According to r2SCAN, a Si dangling bond (backed by two O and one Si) with P in place of the Si near the interface of SiO2 on Si(111) (1.4 Å into the amorphous SiO2 from interface 1) (remark: one site in one model; not checked against measurements) has a passivation reaction energy (negative if exothermic) exchanging atoms with black P and Si (Fermi level at mid-gap of Si) of 0.64 eV.